Relaxed structures from a DFT study of In on Ga's site at the Ga core of the 90° Shockley partial in GaP (F-43m)

They can include metastable forms and reference structures, such as a clean host or a free molecule. Learned potentials proposed many of the starting structures, and made any amorphous part.

The defect in the dipole's cell (Ga287InP288, charge +2), relaxed in r2SCAN:
576
Lattice="18.8726 -18.9398 0.0166 21.1277 18.9398 -0.0294 0 0 15.4207" pbc="T T T"
P 10.56 -9.863 0.015
P 17.277 -9.855 0.007
P 23.921 -9.835 0.003
Ga 19.506 -9.068 0.005
P 19.547 -6.705 0.01
P 26.16 -6.717 0.007
Ga 28.376 -5.959 0.024
Ga 15.105 -5.904 0.009
Ga 21.775 -5.912 0.006
P 28.44 -3.593 0.018
P 15.232 -3.541 0.013
P 21.9 -3.548 0.006
Ga 17.502 -2.757 0.013
Ga 24.13 -2.753 -0.002
P 3.25 -0.416 -0.002
P 17.812 -0.405 0.031
Ga 20.054 0.404 0.002
P 34.079 2.713 -0.001
P 20.333 2.757 0.005
P 13.814 2.879 -0.003
Ga 16.011 3.607 0.004
Ga 22.576 3.558 -0.002
P 16.073 5.948 0.011
P 22.68 5.916 0
P 29.432 5.861 0.03
Ga 18.281 6.719 0.001
Ga 24.92 6.692 0.002
Ga 31.678 6.682 -0.004
P 11.67 9.06 -0.008
P 18.294 9.071 0.004
P 24.947 9.057 -0.004
Ga 13.881 9.819 0.028
Ga 27.181 9.84 0.004
Ga 20.503 9.861 -0.007
P 20.457 12.222 -0.013
P 27.146 12.206 -0.016
Ga 16.049 12.946 -0.007
Ga 22.669 13.008 -0.02
Ga 29.416 3.472 0.086
P 13.851 12.163 0.07
Ga 30.66 -2.893 0.224
Ga 13.399 0.576 0.238
P 31.263 -0.6 0.747
Ga 11.138 0.666 1.239
P 33.329 -0.601 1.637
P 10.575 2.884 1.802
P 16.322 -16.172 1.928
Ga 18.535 -15.367 1.928
P 18.427 -13.011 1.93
P 25.04 -12.97 1.914
Ga 13.913 -12.257 1.935
Ga 20.64 -12.218 1.927
P 13.911 -9.871 1.933
P 20.613 -9.861 1.93
P 27.222 -9.864 1.924
Ga 16.155 -9.072 1.938
Ga 22.825 -9.064 1.931
Ga 29.441 -9.135 1.931
Ga 9.44 -9.042 1.945
P 29.431 -6.803 1.938
P 16.199 -6.699 1.946
P 22.859 -6.709 1.932
P 9.452 -6.641 1.927
Ga 18.447 -5.915 1.94
Ga 25.075 -5.935 1.93
Ga 11.723 -5.846 1.908
P 4.769 -3.562 1.942
P 25.169 -3.574 1.925
P 11.839 -3.459 1.922
P 18.578 -3.55 1.948
Ga 33.749 -2.923 1.931
Ga 27.382 -2.822 1.938
Ga 14.158 -2.718 1.946
Ga 20.825 -2.749 1.931
P 27.707 -0.463 1.868
P 6.606 -0.405 1.908
P 21.142 -0.396 1.916
Ga 4.323 0.414 1.907
Ga 23.409 0.406 1.862
Ga 37.748 0.41 1.885
P 4.064 2.773 1.903
P 17.035 2.761 1.938
P 23.698 2.757 1.914
Ga 32.837 3.432 1.928
Ga 25.979 3.519 1.92
Ga 6.226 3.634 1.851
Ga 19.257 3.555 1.935
Ga 12.744 3.708 1.894
P 32.793 5.835 1.915
P 19.357 5.914 1.931
P 26.054 5.892 1.924
P 12.772 6.022 1.925
Ga 8.373 6.74 1.88
Ga 14.992 6.731 1.937
Ga 21.579 6.709 1.928
P 21.607 9.071 1.924
P 28.334 9.057 1.933
Ga 17.193 9.848 1.933
Ga 23.832 9.856 1.922
P 17.148 12.2 1.931
P 23.795 12.222 1.913
Ga 19.345 13 1.917
Ga 26.02 13.01 1.914
P 19.228 15.36 1.902
Ga 21.417 16.166 1.895
P 21.106 18.529 1.891
Ga 31.628 -6.054 2.041
Ga 6.995 -2.774 1.959
P 14.578 -0.386 2.021
Ga 16.802 0.403 1.984
Ga 28.31 6.666 1.962
P 14.988 9.068 1.952
P 30.491 2.653 2.065
P 31.586 -3.717 2.173
Ga 29.859 0.365 2.375
P 11.092 -0.307 3.573
Ga 26.601 0.384 3.747
Ga 34.295 0.386 3.709
P 8.335 -3.402 3.843
Ga 24.122 -2.766 3.849
Ga 10.708 -2.66 3.824
P 3.298 -0.414 3.843
P 24.393 -0.409 3.823
P 36.592 -0.416 3.751
Ga 1.06 0.407 3.832
Ga 7.231 0.63 3.84
P 34.05 2.736 3.833
P 13.73 2.788 3.825
P 7.314 2.914 3.82
Ga 9.545 3.636 3.754
Ga 22.592 3.556 3.846
Ga 36.297 3.551 3.818
P 22.694 5.921 3.849
P 9.469 5.974 3.81
Ga 24.935 6.706 3.849
P 24.972 9.08 3.846
P 20.453 12.213 3.845
P 27.208 12.272 3.837
Ga 22.665 13.002 3.839
P 22.538 15.364 3.829
Ga 18.119 16.168 3.821
P 19.649 -16.174 3.854
Ga 21.845 -15.365 3.852
P 15.068 -13.026 3.857
P 21.743 -13.014 3.855
Ga 17.3 -12.229 3.856
Ga 23.94 -12.215 3.851
P 10.559 -9.873 3.869
P 17.279 -9.866 3.859
P 23.909 -9.87 3.856
Ga 19.507 -9.075 3.858
Ga 26.117 -9.107 3.851
Ga 12.797 -9.048 3.861
P 26.119 -6.77 3.857
P 12.826 -6.658 3.853
P 19.551 -6.713 3.861
Ga 28.338 -6.087 3.864
Ga 15.092 -5.886 3.876
Ga 21.775 -5.915 3.857
Ga 8.326 -5.821 3.858
P 28.33 -3.768 3.852
P 21.898 -3.555 3.855
P 34.837 -3.622 3.875
P 15.207 -3.513 3.904
Ga 3.613 -2.782 3.86
Ga 17.492 -2.744 3.881
P 17.817 -0.392 3.927
Ga 13.451 0.424 3.905
Ga 20.081 0.405 3.872
P 27.075 2.713 3.872
P 20.348 2.76 3.856
Ga 15.96 3.553 3.86
P 16.045 5.911 3.865
P 29.426 5.854 3.916
Ga 18.262 6.696 3.858
Ga 31.677 6.669 3.852
Ga 11.676 6.751 3.852
P 11.662 9.082 3.86
P 18.285 9.053 3.857
Ga 13.887 9.805 3.888
Ga 20.495 9.851 3.852
Ga 27.212 9.881 3.853
P 13.867 12.14 3.927
Ga 16.048 12.961 3.865
Ga 29.4 3.465 3.984
Ga 30.445 -2.921 4.103
P 29.877 -0.614 4.645
P 27.802 -0.606 5.513
Ga 10.487 0.629 5.582
P 33.418 -0.467 5.685
Ga 37.722 0.402 5.689
P 10.56 2.916 5.741
Ga 8.377 6.744 5.747
P 21.114 18.537 5.718
P 16.303 -16.178 5.776
Ga 18.525 -15.377 5.78
P 18.419 -13.019 5.785
P 25.047 -12.971 5.785
Ga 13.948 -12.223 5.788
Ga 20.634 -12.226 5.785
P 13.931 -9.852 5.782
P 20.607 -9.868 5.787
P 27.224 -9.857 5.778
Ga 16.17 -9.067 5.787
Ga 22.818 -9.072 5.781
Ga 29.438 -9.111 5.807
Ga 9.439 -9.047 5.797
P 29.431 -6.778 5.813
P 16.215 -6.702 5.788
P 22.847 -6.72 5.786
P 9.447 -6.648 5.792
Ga 25.063 -5.959 5.784
Ga 18.459 -5.917 5.789
Ga 11.706 -5.841 5.784
P 4.808 -3.556 5.773
P 18.596 -3.556 5.792
P 25.137 -3.608 5.784
P 11.758 -3.437 5.796
Ga 27.345 -2.913 5.763
Ga 7.045 -2.766 5.756
Ga 20.839 -2.753 5.787
Ga 33.729 -2.831 5.786
Ga 14.087 -2.68 5.832
P 6.619 -0.396 5.799
P 21.153 -0.4 5.79
Ga 4.338 0.419 5.766
Ga 16.669 0.412 5.838
Ga 23.385 0.417 5.769
P 4.079 2.776 5.761
P 17.022 2.761 5.792
P 23.682 2.767 5.781
Ga 19.256 3.55 5.781
Ga 25.947 3.548 5.774
Ga 32.919 3.54 5.8
Ga 6.244 3.632 5.797
Ga 12.797 3.642 5.779
P 19.358 5.913 5.784
P 26.044 5.913 5.784
P 32.842 5.906 5.777
P 12.765 5.974 5.777
Ga 14.984 6.715 5.798
Ga 21.583 6.706 5.777
Ga 28.296 6.691 5.818
P 14.984 9.056 5.813
P 21.613 9.071 5.777
P 28.328 9.074 5.789
Ga 17.193 9.836 5.785
Ga 23.839 9.857 5.774
P 17.155 12.185 5.782
P 23.805 12.225 5.765
Ga 19.346 13.007 5.77
Ga 26.032 13.014 5.762
P 19.228 15.37 5.754
Ga 21.421 16.173 5.754
Ga 31.637 -6.042 5.867
P 31.603 -3.702 5.949
P 14.345 -0.317 5.945
P 30.685 2.701 5.924
Ga 31.282 0.407 6.229
P 9.804 -0.415 7.527
Ga 10.431 -2.74 7.648
P 24.546 -0.406 7.634
P 36.736 -0.423 7.647
Ga 26.852 0.388 7.584
Ga 34.531 0.373 7.564
P 19.648 -16.175 7.703
Ga 21.846 -15.37 7.711
P 15.074 -13.019 7.716
P 21.75 -13.012 7.708
Ga 17.304 -12.223 7.716
Ga 23.941 -12.181 7.706
P 10.56 -9.863 7.728
P 17.28 -9.859 7.717
P 23.923 -9.835 7.707
Ga 12.803 -9.061 7.709
Ga 19.509 -9.07 7.715
Ga 26.137 -9.063 7.703
P 12.844 -6.68 7.691
P 19.551 -6.707 7.719
P 26.16 -6.713 7.713
Ga 28.376 -5.958 7.733
Ga 8.267 -5.9 7.723
Ga 15.104 -5.905 7.713
Ga 21.777 -5.912 7.715
P 28.439 -3.593 7.728
P 34.829 -3.645 7.7
P 8.184 -3.529 7.719
P 15.233 -3.54 7.71
P 21.907 -3.549 7.715
Ga 3.664 -2.763 7.713
Ga 17.506 -2.755 7.715
Ga 24.134 -2.753 7.706
P 3.349 -0.398 7.722
P 17.824 -0.404 7.713
Ga 1.072 0.405 7.686
Ga 20.063 0.407 7.697
P 27.112 2.733 7.676
P 34.079 2.713 7.708
P 7.347 2.815 7.696
P 20.338 2.761 7.711
P 13.831 2.898 7.729
Ga 16.027 3.619 7.727
Ga 22.58 3.562 7.706
Ga 36.305 3.561 7.69
Ga 9.502 3.679 7.696
P 22.685 5.922 7.71
P 29.432 5.861 7.742
P 9.469 6.003 7.677
P 16.081 5.958 7.725
Ga 11.685 6.737 7.709
Ga 18.289 6.728 7.715
Ga 24.925 6.701 7.712
Ga 31.677 6.682 7.707
P 11.672 9.067 7.708
P 18.301 9.079 7.715
P 24.957 9.069 7.707
Ga 13.883 9.823 7.743
Ga 20.511 9.87 7.705
Ga 27.193 9.856 7.717
P 20.468 12.231 7.698
P 27.166 12.229 7.7
Ga 16.049 12.948 7.704
Ga 22.682 13.019 7.693
P 22.573 15.383 7.678
Ga 18.118 16.15 7.683
Ga 7.615 0.463 7.755
Ga 29.416 3.472 7.797
P 13.852 12.166 7.782
Ga 30.659 -2.892 7.934
Ga 13.401 0.601 7.973
P 31.26 -0.6 8.457
Ga 11.198 0.605 9.104
P 33.327 -0.599 9.346
P 11.792 -3.447 9.51
P 16.325 -16.171 9.634
Ga 18.54 -15.368 9.635
P 18.429 -13.012 9.638
P 25.04 -12.964 9.619
Ga 13.914 -12.261 9.643
Ga 20.643 -12.219 9.637
P 13.915 -9.877 9.638
P 20.614 -9.861 9.639
P 27.217 -9.839 9.63
Ga 16.157 -9.073 9.645
Ga 22.826 -9.063 9.638
Ga 29.441 -9.127 9.646
P 29.432 -6.797 9.65
P 16.202 -6.699 9.649
P 22.859 -6.708 9.641
P 9.453 -6.638 9.647
Ga 18.449 -5.915 9.646
Ga 25.074 -5.933 9.639
Ga 11.717 -5.84 9.592
P 25.169 -3.573 9.636
P 4.826 -3.532 9.65
P 18.585 -3.549 9.647
Ga 33.748 -2.921 9.641
Ga 27.382 -2.821 9.649
Ga 14.146 -2.702 9.622
Ga 20.83 -2.747 9.637
P 27.705 -0.462 9.579
P 21.142 -0.393 9.62
Ga 23.409 0.407 9.57
Ga 37.759 0.412 9.582
P 4.07 2.769 9.618
P 10.567 2.848 9.573
P 17.054 2.763 9.65
P 23.699 2.759 9.623
Ga 32.836 3.432 9.637
Ga 25.979 3.521 9.629
Ga 6.226 3.637 9.606
Ga 19.269 3.561 9.645
Ga 12.733 3.692 9.632
P 32.794 5.835 9.626
P 19.366 5.92 9.642
P 26.056 5.895 9.634
P 12.773 6.013 9.649
Ga 21.586 6.717 9.638
Ga 8.361 6.772 9.596
P 21.616 9.08 9.635
P 28.335 9.062 9.645
Ga 17.194 9.85 9.644
Ga 23.842 9.87 9.633
P 17.15 12.202 9.641
P 23.812 12.238 9.624
Ga 19.347 13.003 9.626
Ga 26.04 13.038 9.63
P 19.231 15.363 9.608
Ga 21.421 16.169 9.599
P 21.121 18.532 9.578
Ga 9.44 -9.039 9.66
Ga 7.057 -2.692 9.681
P 14.645 -0.383 9.703
Ga 4.445 0.417 9.662
Ga 16.846 0.402 9.672
Ga 14.991 6.728 9.653
Ga 28.311 6.669 9.673
P 14.989 9.067 9.665
Ga 31.628 -6.051 9.753
P 6.734 -0.327 9.763
P 30.49 2.653 9.775
P 31.585 -3.714 9.884
Ga 29.857 0.365 10.087
P 11.343 -0.359 11.282
Ga 34.298 0.387 11.415
P 12.83 -6.662 11.538
Ga 10.763 -2.658 11.468
P 3.284 -0.407 11.529
P 24.388 -0.408 11.535
P 36.597 -0.414 11.45
Ga 1.059 0.408 11.524
Ga 26.597 0.384 11.458
P 34.051 2.736 11.541
P 13.756 2.769 11.538
P 7.28 2.908 11.537
Ga 36.299 3.552 11.527
Ga 9.469 3.702 11.491
P 9.466 6.028 11.509
Ga 22.665 13.005 11.547
P 22.537 15.366 11.529
Ga 18.121 16.17 11.527
P 19.644 -16.173 11.561
Ga 21.841 -15.368 11.563
P 15.069 -13.025 11.567
P 21.742 -13.014 11.563
Ga 17.301 -12.228 11.565
Ga 23.939 -12.21 11.559
P 10.561 -9.873 11.58
P 17.279 -9.863 11.569
P 23.906 -9.864 11.565
Ga 19.508 -9.073 11.567
Ga 26.113 -9.097 11.562
Ga 12.8 -9.049 11.558
P 26.117 -6.763 11.569
P 19.549 -6.711 11.571
Ga 28.337 -6.083 11.576
Ga 15.093 -5.884 11.576
Ga 21.774 -5.915 11.568
Ga 8.335 -5.782 11.577
P 28.33 -3.765 11.564
P 21.895 -3.554 11.566
P 34.839 -3.619 11.583
P 15.215 -3.512 11.577
P 8.358 -3.36 11.579
Ga 3.611 -2.769 11.553
Ga 24.12 -2.766 11.56
Ga 17.498 -2.742 11.574
P 17.833 -0.392 11.633
Ga 13.553 0.393 11.621
Ga 20.089 0.405 11.581
P 27.074 2.713 11.582
P 20.354 2.761 11.567
Ga 15.965 3.552 11.569
Ga 22.596 3.558 11.556
P 16.051 5.91 11.576
P 22.698 5.923 11.56
P 29.426 5.854 11.626
Ga 18.265 6.697 11.568
Ga 24.939 6.71 11.559
Ga 31.678 6.67 11.562
Ga 11.677 6.762 11.57
P 11.668 9.092 11.572
P 18.286 9.054 11.567
P 24.977 9.086 11.556
Ga 13.89 9.811 11.599
Ga 20.496 9.853 11.562
Ga 27.217 9.893 11.565
P 13.87 12.145 11.637
P 20.454 12.214 11.554
P 27.219 12.285 11.551
Ga 16.05 12.964 11.574
Ga 29.4 3.465 11.694
Ga 30.444 -2.919 11.814
Ga 7.726 0.602 11.761
P 29.876 -0.613 12.356
Ga 9.935 0.629 12.847
P 27.801 -0.605 13.224
P 11.849 -3.479 13.4
P 33.423 -0.465 13.393
Ga 37.715 0.401 13.393
P 10.524 2.859 13.382
Ga 8.366 6.758 13.45
P 21.101 18.536 13.412
P 16.298 -16.178 13.486
Ga 18.52 -15.376 13.488
P 18.418 -13.017 13.495
P 25.035 -12.96 13.496
Ga 13.948 -12.218 13.498
Ga 20.634 -12.225 13.492
P 20.605 -9.866 13.498
P 13.928 -9.844 13.491
P 27.22 -9.845 13.489
Ga 16.169 -9.062 13.496
Ga 22.818 -9.072 13.493
Ga 29.436 -9.108 13.516
Ga 9.44 -9.041 13.506
P 29.431 -6.774 13.523
P 16.21 -6.695 13.497
P 22.846 -6.719 13.498
P 9.453 -6.641 13.501
Ga 25.062 -5.96 13.499
Ga 11.725 -5.856 13.477
Ga 18.455 -5.913 13.499
P 4.768 -3.565 13.47
P 18.586 -3.552 13.501
P 25.135 -3.608 13.497
Ga 27.343 -2.912 13.475
Ga 20.831 -2.752 13.498
Ga 33.732 -2.83 13.496
Ga 6.972 -2.706 13.459
Ga 14.132 -2.693 13.519
P 6.453 -0.38 13.487
P 21.146 -0.399 13.509
Ga 4.269 0.409 13.481
Ga 23.38 0.416 13.484
P 4.055 2.774 13.475
P 17.03 2.757 13.501
P 23.681 2.766 13.493
Ga 19.258 3.548 13.492
Ga 25.947 3.547 13.485
Ga 32.921 3.54 13.51
Ga 6.219 3.642 13.47
Ga 12.733 3.593 13.462
P 12.758 5.942 13.479
P 19.359 5.91 13.494
P 26.044 5.912 13.494
P 32.844 5.907 13.487
Ga 14.97 6.702 13.504
Ga 21.582 6.703 13.487
Ga 28.297 6.691 13.527
P 14.981 9.047 13.522
P 21.609 9.066 13.487
P 28.33 9.074 13.499
Ga 17.188 9.83 13.494
Ga 23.834 9.852 13.483
P 17.152 12.181 13.491
P 23.796 12.217 13.473
Ga 19.342 13.003 13.478
Ga 26.02 13.012 13.469
P 19.224 15.367 13.461
Ga 21.415 16.171 13.455
Ga 31.637 -6.04 13.577
Ga 16.696 0.406 13.557
P 30.687 2.701 13.634
P 31.605 -3.7 13.66
P 14.402 -0.337 13.668
Ga 31.285 0.408 13.938
P 9.727 -0.249 15.065
In 10.423 -2.672 15.345
P 24.545 -0.407 15.347
Ga 26.851 0.388 15.295
Ga 34.534 0.372 15.276
Ga 9.484 3.662 15.313
P 19.633 -16.174 15.418
Ga 21.831 -15.365 15.41
P 15.073 -13.015 15.427
P 21.745 -13.008 15.421
Ga 17.303 -12.22 15.426
Ga 23.938 -12.181 15.414
Ga 12.802 -9.055 15.423
Ga 26.138 -9.069 15.42
P 12.843 -6.672 15.41
Ga 8.242 -5.918 15.423
P 8.05 -3.565 15.41
P 34.83 -3.646 15.41
Ga 3.629 -2.774 15.411
P 36.74 -0.423 15.359
Ga 1.011 0.401 15.403
Ga 7.531 0.458 15.362
P 27.112 2.733 15.387
P 7.319 2.817 15.375
Ga 36.304 3.563 15.402
P 9.462 5.991 15.369
Ga 11.678 6.728 15.398
P 22.546 15.37 15.387
Ga 18.12 16.149 15.394
